{"compound": "intermetallic Hf4PdGa", "space_group": "#124", "method": "r2SCAN meta-GGA", "energy of formation [eV per atom]": -0.45}
{"compound": "FrPt2Te3 (francium platinum telluride)", "space_group": "#166", "method": "r2SCAN+rVV10", "energy of formation [eV per atom]": -0.67}
{"compound": "K2UTeO7", "space_group": "#14", "method": "r2SCAN meta-GGA", "energy of formation [eV per atom]": -2.27}
{"compound": "Ge5SbTe7", "space_group": "#8", "method": "r2SCAN+rVV10", "energy of formation [eV per atom]": -0.02}
{"compound": "Ba2Pd4InAs3 (barium palladium indium arsenide)", "space_group": "#115", "method": "r2SCAN meta-GGA", "energy of formation [eV per atom]": -0.80}
{"compound": "intermetallic Ni6InBi", "space_group": "#123", "method": "r2SCAN meta-GGA", "energy of formation [eV per atom]": 0.07}
{"compound": "LaPu2I6 (lanthanum plutonium iodide)", "space_group": "#12", "method": "r2SCAN+rVV10", "energy of formation [eV per atom]": -1.44}
{"compound": "KCuHg2Br6 (potassium copper mercury bromide)", "space_group": "#1", "method": "r2SCAN+rVV10", "energy of formation [eV per atom]": -0.75}
{"compound": "Li4Y3SbSe8", "space_group": "#166", "method": "r2SCAN meta-GGA", "energy of formation [eV per atom]": -1.64}
{"compound": "LaRhPdAs2", "space_group": "P4/nmm", "method": "r2SCAN meta-GGA", "energy of formation [eV per atom]": -1.08}
{"compound": "Ba2LaThO6 (barium lanthanum thorium oxide)", "space_group": "#14", "method": "r2SCAN meta-GGA", "energy of formation [eV per atom]": -3.25}
{"compound": "AgTaTe4 (silver tantalum telluride)", "space_group": "#2", "method": "r2SCAN+rVV10", "energy of formation [eV per atom]": -0.22}
{"compound": "MgCoRhGe", "space_group": "F-43m", "method": "r2SCAN meta-GGA", "energy of formation [eV per atom]": -0.33}
{"compound": "CaFe2O4-type NaRu2O4", "method": "r2SCAN meta-GGA", "energy of formation [eV per atom]": -1.29}
{"compound": "AcGeMoO6", "space_group": "#149", "method": "r2SCAN+U", "energy of formation [eV per atom]": -2.55}
{"compound": "Co2O(PO4)", "space_group": "#15", "method": "r2SCAN+U", "energy of formation [eV per atom]": -1.80}
{"compound": "Sr2Zn3", "space_group": "Cmcm", "method": "r2SCAN meta-GGA", "energy of formation [eV per atom]": -0.23}
{"compound": "C18H28CoN6O12", "space_group": "P-1", "method": "r2SCAN+rVV10", "energy of formation [eV per atom]": -0.52}
{"compound": "CaSnB2S6", "space_group": "R-3", "method": "r2SCAN meta-GGA", "energy of formation [eV per atom]": -0.81}
{"compound": "CaTi4(AsO4)6", "space_group": "#148", "method": "r2SCAN meta-GGA", "energy of formation [eV per atom]": -2.15}
{"compound": "Ta2WB2 (tantalum tungsten boride)", "space_group": "#127", "method": "r2SCAN meta-GGA", "energy of formation [eV per atom]": -0.73}
{"compound": "La(IO3)3", "space_group": "#9", "method": "r2SCAN meta-GGA", "energy of formation [eV per atom]": -1.06, "measured": "La(IO3)3 (phase not stated): formation enthalpy -334 kcal/mol, or -1.11 eV/atom (298 K)"}
{"compound": "Zr4AlGe (zirconium aluminum germanide)", "space_group": "#124", "method": "r2SCAN meta-GGA", "energy of formation [eV per atom]": -0.58}
{"compound": "ordered KGa0.5Al0.5F3", "space_group": "#148", "method": "r2SCAN meta-GGA", "energy of formation [eV per atom]": -3.10}
{"compound": "Sr2NiCu3As4 (strontium nickel copper arsenide)", "space_group": "#115", "method": "r2SCAN meta-GGA", "energy of formation [eV per atom]": -0.60}
{"compound": "SrCa8Bi6", "space_group": "R-3", "method": "r2SCAN+rVV10", "energy of formation [eV per atom]": -1.04}
{"compound": "Ag2Al3", "space_group": "Immm", "method": "r2SCAN meta-GGA", "energy of formation [eV per atom]": -0.01}
{"compound": "AgNiSe2 (silver nickel selenide)", "space_group": "#194", "method": "r2SCAN meta-GGA", "energy of formation [eV per atom]": -0.21}
{"compound": "intermetallic Hf2IrPt5", "space_group": "#55", "method": "r2SCAN meta-GGA", "energy of formation [eV per atom]": -1.09}
{"compound": "Ti3TeCl7", "space_group": "#156", "method": "r2SCAN+U+rVV10", "energy of formation [eV per atom]": -1.70}
{"compound": "intermetallic Zn2Ga4Sn", "space_group": "#12", "method": "r2SCAN meta-GGA", "energy of formation [eV per atom]": 0.13}
{"compound": "ZrFe4Ge2 (zirconium iron germanide)", "space_group": "#58", "method": "r2SCAN meta-GGA", "energy of formation [eV per atom]": -0.27}